First-principles data

Q: What does r²SCAN + T-matrix and Boltzmann transport give for a H interstitial in 4H-carborundum (4H polytype, -1 charge state, defect concentration 1×10²⁰ cm⁻³, free-carrier scattering neglected) (remark: this method missed its lab check on dopants that give free carriers; the defect's scattering is probably a little low)?
A: The lattice thermal conductivity perpendicular to the c axis at 300 K is 284 W m-1 K-1 and the lattice thermal conductivity along the c axis at 300 K is 248 W m-1 K-1.

Task: estimate the r²SCAN result for an O atom (bonded to 3 Ga; 3.03 Å from the defect) at an O vacancy (charge 0; the missing O was bonded to 3 Ga; nearest metals Ga at 1.4 Å, Ga at 1.7 Å, Ga at 2.1 Å, Ga at 3.5 Å and Ga at 3.5 Å) in amorphous In-Ga-Zn oxide (In:Ga:Zn = 1:3:2) (remark: not checked against measurements; a learned potential made the glass; with the core hole its sign may differ).
Answer: O 1s binding energy shift without final-state effects, relative to the O average in the defect-free film -0.55 eV and initial-state ΔBE(O 1s) vs. the same atom without the defect -0.29 eV

Task: estimate the r²SCAN result for interstitial N₂ in a-InGaZnO₄ (cooling rate 270 K/ps) (relative to N₂ gas with E_F at the conduction band minimum, for a void-adjacent site whose q = 0 configuration is N₂ bound end-on to In at 2.49 Å, distal N not metal-bound) (remark: a learned potential made the glass; not checked against measurements; without dispersion; one site in one model).
Answer: formation energy in charge state 0 0.77 eV

Q: What does PBE0-D3(BJ)//ωB97X-D3(BJ) give for the gas-phase dissociative electron attachment e⁻ + MoCp2(OMe) → MoCp(OMe) + Cp⁻ (remark: not checked against measurements)?
A: The thermodynamic threshold energy at 0 K is 1.37 eV.

Task: estimate the PBEsol ΔSCF on r²SCAN+rVV10 geometries result for an S atom (bonded to H and C, and to Hf of the surface; donating an H bond to O) of intact adsorbed BuSH on hydroxylated (1̄11) surface of monoclinic HfO₂ with 2.3 terminal and 2.3 bridging OH groups per nm² (surface concentration Γ = 0.76 nm⁻²) (remark: not checked against measurements).
Answer: core-level S 2p3/2 binding-energy shift (relative to S bonded to H and C in gaseous BuSH) -0.87 eV

Q: What does harmonic transition-state theory on RPBE//rev-vdW-DF2 give for the reaction MoH2(Cp)* → MoH2* + (Cp)* on Mo(111)?
A: The log10(k_f/s⁻¹) at 200 °C is 0.7, the log10(k_f/s⁻¹) at 300 °C is 2.7, the log10(k_f/s⁻¹) at 400 °C is 4.2 and the lg(k_rev/s⁻¹) at 300 °C, site-normalised, unit coverages is 3.9.

Task: estimate the r²SCAN+rVV10 result for a parallel GaSe homobilayer undergoing a sliding-induced stacking transition from AbbA BccB to AbbA CaaC (stacking sequence read from the bottom up, capital letters denote anions) (remark: not checked against measurements).
Answer: monolayer C12^2D 20.4 N/m

Task: estimate the transition-state theory on r²SCAN+rVV10 result for TiI4 adsorbed on amorphous SiO2 with 4.1 OH per nm² (1.45 nm² cell, gas at 10 Pa) (remark: not checked against measurements; one patch of a glass that a learned potential made; the slab has a lower form).
Answer: log10 θ_eq of the intact molecule at 250 °C, neglecting reactions -7.6

Q: What does r²SCAN+rVV10//rev-vdW-DF2 give for the elementary step Al(CH₃)BrCl* → AlBrCl* + CH₃* on Al-terminated γ-phase TiAl(110) (remark: this method puts whole depositions too far uphill; the slab's lower magnetic state isn't used)?
A: The energy change of the surface reaction, each species adsorbed on its own is 0.34 eV.

Task: estimate the scalar-relativistic Hartree-Fock result for an isolated pair of neutral Ne and Ba atoms (lowest electronic state found, head-on collision, by centre-of-mass energy) (remark: not checked against measurements).
Answer: classical turning point at 1000 eV 0.512 Å

Q: What does optB86b-vdW on r²SCAN geometries give for Al migration by the vacancy mechanism in Ti3SiC2 in P63/mmc (on Si's site, paired with a vacancy of Si) (remark: not checked against measurements; activation energies built on it missed their lab check)?
A: The migration energy in the (001) plane is 0.99 eV and the highest transition-state energy among the impurity hops, referenced to the ground-state impurity–vacancy complex is 0.99 eV.

Task: estimate the harmonic transition-state theory on r²SCAN+rVV10//rev-vdW-DF2 result for the reaction CpH* → (Cp)* + H* on Ru(10-11) (remark: the same calculation in rev-vdW-DF2 missed its lab check on barriers).
Answer: log10(k_f/s⁻¹) at 200 °C 10.8, log10(k_f/s⁻¹) at 300 °C 11.3, log10(k_f/s⁻¹) at 400 °C 11.6, lg(k_rev/s⁻¹) at 300 °C, site-normalised, unit coverages 4.0 and reactive sticking coefficient at 300 °C (log10) 0.0

Task: estimate the transition-state theory on RPBE//r²SCAN+rVV10 result for the etch step (*Ge)(*Si)(*SiH)SiH + HCl(g) → (*Ge)(*SiH)SiHCl + *SiH (HCl breaking the Si-Si back bond; Ge in place of one of the site's Si neighbours) on silicon (100)-(2×1) with a single hydrogen on each dimer atom (1.18 nm² surface cell) (remark: r2SCAN+rVV10 missed its lab check on barriers; a higher saddle may lie on the way; other bonds change too).
Answer: base-10 logarithm of the forward rate per unoccupied site in s⁻¹, from the gas at 1 Torr, 25 °C -24.7, base-10 logarithm of the forward rate per unoccupied site in s⁻¹, from the gas at 1 Torr, 250 °C -12.7 and base-10 logarithm of the forward rate per unoccupied site in s⁻¹, from the gas at 1 Torr, 600 °C -6.2

Q: What does HSE06 ΔSCF on r²SCAN geometries give for an In atom (neighbours O at 2.04, 2.04, 2.08 and 2.08 Å; nearest metal Zn at 3.22 Å; 2.37 Å from the defect) at an O vacancy (charge +2; the missing O was bonded to 4 In; nearest metals In at 2.2 Å, In at 2.4 Å, In at 2.4 Å, In at 2.4 Å and Zn at 3.6 Å) in a-InGaZnO (In:Ga:Zn = 5:1:3) (remark: not checked against measurements; a learned potential made the glass; without the cell's charged background, about 0.2 eV higher per unit of positive charge)?
A: The In 3d core-level shift (CLS) from the mean In binding energy in the pristine film is 0.27 eV.

Q: What does a mean-field microkinetic model on rev-vdW-DF2 (worse than guessing on published processes) give for thermal ALD of PtSi on Si-terminated PtSi(011) (axes b < a < c) from Pt(CH3)2(cod), then Si3H8 (doses: 10 Pa for 2 s then 100 Pa for 10 s, with 5 s purges, cod: 1,5-cyclooctadiene) (remark: this model missed its lab check; growth from the precursor alone may be false; the model has no sink for the precursor's carbon, so any that stays limits growth; saturation is unsure, as dense layers rebuild the surface; no growth of PtSi, with solid SiC favoured; that may be false, as this functional puts deposition too far uphill; not yet steady)?
A: The net growth per cycle (GPC) of Pt at 100 °C is 0.00 atoms/nm² and the net growth per cycle (GPC) of Si at 100 °C is 0.00 atoms/nm².

Q: What does rev-vdW-DF2 give for SiH₂F adsorbed at the Ni-terminated (100) face of δ-Ni₂Si, with axes b < a < c?
A: The smallest bond length between Si of the adsorbate and Ni of the surface is 2.21 Å, the shortest bond between an Si atom of the adsorbate and an Si atom of the surface is 2.90 Å, the smallest bond length between H of the adsorbate and Ni of the surface is 1.63 Å, the F–Si bond length in the adsorbate is 1.61 Å and the Si–H bond length in the adsorbate is 1.66 Å.